Computed values

crystal, space group, system, theory, ΔH_f [eV/atom], experimental value
NdPd₃H₄, C2, -, r2SCAN+rVV10, -0.45, -
TlInO2(OH)2, Pm, -, r2SCAN+rVV10, -1.28, -
BaPd₄Sn₁₂, Im3̄, -, r²SCAN, -0.35, -
CoPdZrO₆, Pca2₁, -, r2SCAN+U, -1.71, -
LiBe₄P₃, I4̄m2, -, r²SCAN, -0.43, -
Sc₃AlN₄, Pmn2₁, -, r²SCAN, -1.99, -
HfSi3, Pmma, -, r²SCAN, -0.39, -
Sr₂Nb₂O₅, Ibam, -, r²SCAN, -2.87, -
calcium carbodiimide, R3̄m, -, r²SCAN, -1.02, formation enthalpy = -352 kJ/mol (298 K)
Y₂Ga₃Ge₄, C2/m, ISPIN = 1, r²SCAN, -0.48, -
TaIr, Pmma, -, r2SCAN+rVV10, -0.61, -
Cs₂AuBi, Cmcm, -, r²SCAN, -0.52, -
molybdenum(IV) oxide, P2₁/c, -, r2SCAN+rVV10, -2.05, "MoO2 (monoclinic, P21/c): formation enthalpy = -590 kJ/mol (298 K)"
tricopper silicide, Pmmn, -, r2SCAN+rVV10, -0.07, Cu3Si (phase not stated): formation enthalpy = -13.6 kJ/mol
MgHfTa₂N₄, Pmma, -, r²SCAN, -1.57, -
NiZrWN₄, P4₁22, -, r²SCAN, -0.73, -
Mg₂Fe₂Se₅, C2, -, r2SCAN+rVV10, -0.69, -
CuPt₃CrS₅, C2/m, -, r2SCAN+rVV10, -0.55, -
CeBN, Cmcm, -, r²SCAN, -1.35, -
YFe3Si2, P6/mmm, -, r²SCAN, -0.46, -
WB₂O₅, P2₁/c, -, r2SCAN+U, -2.33, -
LaTiSbS₆, Cmc2₁, -, r2SCAN+rVV10, -1.20, -
indium sesquioxide, C2/m, ISPIN = 1, r²SCAN, -1.76, "In2O3 (C-M2O3 type, Ia-3): formation enthalpy = -926 kJ/mol (298 K)"
NbP₂Se₇, C2/m, ISPIN = 1, r2SCAN+rVV10, -0.30, -